PET-OMat-S (machine-learned potential) gives tetragonal Pr2Pt2In [P4/mbm] a shear modulus (Hill average) of 28.64 GPa, a Young's modulus (Hill average) of 77.28 GPa, an elastic constant C11 of 107.3 GPa, an elastic constant C12 of 77.25 GPa, an elastic constant C13 of 68.97 GPa and an elastic constant C33 of 123.2 GPa. LDA predicts that cubic NaHgPbSb [F-43m] has a shear modulus (Hill average) of 9.66 GPa, a Young's modulus (Hill average) of 27.00 GPa, an elastic constant C11 of 56.64 GPa, an elastic constant C12 of 37.15 GPa and an elastic constant C44 of 9.61 GPa. PET-OMat-S (machine-learned potential) gives tetragonal Hf8Co4CuRh3 [I4/mmm] a shear modulus (Hill average) of 37.44 GPa, a Young's modulus (Hill average) of 103.9 GPa, a highest zone-centre vibration of the computed cell of 170.4 cm⁻¹, an energy of mixing from Hf2CoRh and Hf2CoCu in the P4/mmm structure of 1.894 meV/atom, a Poisson's ratio (Hill average) of 0.387 and a longitudinal speed of sound in a polycrystal of 3.989 km/s. PET-MAD-S 1.6 (machine-learned potential) predicts that orthorhombic TaVB3 [Cmcm] has a shear modulus (Hill average) of 225.5 GPa, a Young's modulus (Hill average) of 522.1 GPa, a Poisson's ratio (Hill average) of 0.158, a longitudinal speed of sound in a polycrystal of 7.575 km/s, a transverse speed of sound in a polycrystal of 4.828 km/s and an elastic Debye temperature of 757.5 K. SevenNet-l3i5 (machine-learned potential) predicts that orthorhombic Sr2Au [Pnnm] has a shear modulus (Hill average) of 6.42 GPa, a Young's modulus (Hill average) of 17.74 GPa, a Poisson's ratio (Hill average) of 0.382, a longitudinal speed of sound in a polycrystal of 2.676 km/s, a transverse speed of sound in a polycrystal of 1.171 km/s and an elastic Debye temperature of 111.5 K. PET-MAD-S 1.6 (machine-learned potential) gives cubic Fr2NaTlCl6 [Fm-3m] a shear modulus (Hill average) of 15.16 GPa, a Young's modulus (Hill average) of 38.22 GPa, an elastic constant C11 of 50.23 GPa, an elastic constant C12 of 14.82 GPa, an elastic constant C44 of 13.66 GPa and a Poisson's ratio (Hill average) of 0.261. PET-OMAD-S (machine-learned potential) gives tetragonal Li2YLuS4 [I-4m2] a shear modulus (Hill average) of 34.68 GPa, a Young's modulus (Hill average) of 86.39 GPa, a highest zone-centre vibration of the computed cell of 295.9 cm⁻¹, an energy of mixing from LiLuS2 and LiYS2 in the I41/amd structure of 5.893 meV/atom, a Poisson's ratio (Hill average) of 0.245 and a longitudinal speed of sound in a polycrystal of 4.852 km/s. PET-OMAD-S (machine-learned potential) predicts that tetragonal WPt8 [I4/mmm] has a shear modulus (Hill average) of 87.62 GPa, a Young's modulus (Hill average) of 237.3 GPa, an elastic constant C11 of 394.3 GPa, an elastic constant C12 of 186.1 GPa, an elastic constant C13 of 229.5 GPa and an elastic constant C33 of 359.1 GPa. PET-OMat-S (machine-learned potential) predicts that monoclinic Nb4Pd7Pt5 [Cm] has a shear modulus (Hill average) of 88.59 GPa, a Young's modulus (Hill average) of 234.2 GPa, a highest zone-centre vibration of the computed cell of 209.3 cm⁻¹, an energy of mixing from NbPt3 and NbPd3 in the Pmmn structure of -28.69 meV/atom, a Poisson's ratio (Hill average) of 0.322 and a longitudinal speed of sound in a polycrystal of 4.952 km/s. PET-OMat-S (machine-learned potential) gives CsRb3Pt2Bi4 [Amm2] a shear modulus (Hill average) of 3.79 GPa, a Young's modulus (Hill average) of 10.40 GPa, a highest zone-centre vibration of the computed cell of 170.1 cm⁻¹, a Poisson's ratio (Hill average) of 0.373, a longitudinal speed of sound in a polycrystal of 1.688 km/s and a transverse speed of sound in a polycrystal of 0.759 km/s. PET-OMat-S (machine-learned potential) gives tetragonal Hf4TiMoSi4 [P4/m] a shear modulus (Hill average) of 106.8 GPa, a Young's modulus (Hill average) of 261.6 GPa, an elastic constant C11 of 301.6 GPa, an elastic constant C12 of 94.02 GPa, an elastic constant C13 of 100.8 GPa and an elastic constant C33 of 240.2 GPa. GGA-PBEsol gives cubic ZrSe2 [Fd-3m] a shear modulus (Hill average) of 23.28 GPa, a Young's modulus (Hill average) of 57.74 GPa, an elastic constant C11 of 59.53 GPa, an elastic constant C12 of 25.75 GPa, an elastic constant C44 of 28.86 GPa and a Poisson's ratio (Hill average) of 0.240. PET-OMat-S (machine-learned potential) predicts that tetragonal NbWMo3 [I4mm] has a shear modulus (Hill average) of 101.4 GPa, a Young's modulus (Hill average) of 266.8 GPa, an elastic constant C11 of 421.2 GPa, an elastic constant C12 of 154.8 GPa, an elastic constant C13 of 152.2 GPa and an elastic constant C33 of 412.9 GPa. PET-OMAD-S (machine-learned potential) predicts that orthorhombic Zr4AlN2 [Cmcm] has a shear modulus (Hill average) of 91.32 GPa, a Young's modulus (Hill average) of 228.8 GPa and a Poisson's ratio (Hill average) of 0.253. MACE-MPA-0 (machine-learned potential) gives tetragonal WCo8 [I4/mmm] a shear modulus (Hill average) of 115.5 GPa, a Young's modulus (Hill average) of 294.8 GPa, an elastic constant C11 of 397.5 GPa, an elastic constant C12 of 89.62 GPa, an elastic constant C13 of 169.4 GPa and an elastic constant C33 of 320.7 GPa. PET-OMat-S (machine-learned potential) predicts that tetragonal ordered Ag2Te0.5S2.5 [I4/m] has a shear modulus (Hill average) of 16.93 GPa, a Young's modulus (Hill average) of 46.28 GPa, an elastic constant C11 of 67.88 GPa, an elastic constant C12 of 40.43 GPa, an elastic constant C13 of 51.65 GPa and an elastic constant C33 of 130.7 GPa.